Simulation summary

Task: estimate the rev-vdW-DF2//r²SCAN+rVV10 result for the reaction SiHCl2* → SiHCl* + Cl* (decomposition of an adsorbed fragment; the group's Cl moves to a surface Ge atom that is three or more bonds from its site, and its Si atom bonds to a surface Ge atom that is two bonds from its site) at the two atoms of one dimer (Ge-SiHCl2 and Ge-H) on otherwise unpassivated Ge(001)-(2×1) (2.56 nm² simulation cell) (remark: r2SCAN+rVV10 missed its lab check on barriers; a state with two lone dangling bonds may have a lower, spin-polarized form; the reference surface relaxed to a lower form).
Answer: activation energy barrier (Ea) 1.06 eV and reverse barrier height Eb,rev 0.30 eV

Task: estimate the LAK + Landauer transport result for substitutional W on Si sites at the (113) twin boundary in C54 TiSi2 (1.4 solute atoms per nm², axes named a < b < c) (remark: the same calculation in r2SCAN missed its lab check on pure metals' clean boundaries; may not be converged).
Answer: increase in resistance-area product over the clean boundary 0.030 fΩ m², specific resistance 1.69 fΩ m², mean electron reflection probability 50.6 % and Landauer conductance divided by cross-sectional area 0.2992 ×10¹⁵ S/m²

Q: What does r²SCAN+rVV10 give for fluorinated rutile GeO2(110), with 5.6 terminal F and 5.6 bridging F per nm², after adsorbing 3.7 HF per nm² (1.07 nm² cell) (remark: a rebuilt layer, which a real surface needn't reach; sensitive to the slab's thickness)?
A: The Bader charge state (average net charge) of newly added F attached to 1 Ge is -0.68 e and the mean bonded F-Ge interatomic distance, added F attached to 1 Ge is 1.689 angstrom.

Task: estimate the DD-r²SCAN result for Ir on Ti's site in rutile TiO2 (P42/mnm) (net spin 1 μB at charge 0 and 0 μB at charge -1) (remark: depends on the cell's size; such barriers missed their lab check, and real ones can be far lower).
Answer: classical thermal barrier for electron capture from the 1D configuration-coordinate model, starting charge state 0 0.36 eV and electron capture barrier from Marcus theory (initial charge state 0) 0.31 eV